Computed values

Q: What does r2SCAN give for Ti2PdPtCu2In2 (No. 115)?
A: The imaginary dielectric function ε2 (interband only) at 3 eV is 15 and the imaginary dielectric function ε2 (interband only) at 5 eV is 11.

Task: estimate the r2SCAN result for LaYZn2Ga2 (P-3m1).
Answer: imaginary dielectric function ε2 (interband only) at 3 eV 12 and imaginary dielectric function ε2 (interband only) at 5 eV 9.3

Task: estimate the r2SCAN result for Sc4NiC2Bi (No. 187).
Answer: imaginary dielectric function ε2 (interband only) at 0.5 eV 51, imaginary dielectric function ε2 (interband only) at 0.75 eV 35, imaginary dielectric function ε2 (interband only) at 1 eV 13, imaginary dielectric function ε2 (interband only) at 1.25 eV 8.8, imaginary dielectric function ε2 (interband only) at 1.5 eV 11 and imaginary dielectric function ε2 (interband only) at 2 eV 16

Q: What does r2SCAN give for Zr3SiO (No. 63)?
A: The imaginary dielectric function ε2 (interband only) at 3 eV is 13 and the imaginary dielectric function ε2 (interband only) at 5 eV is 8.1.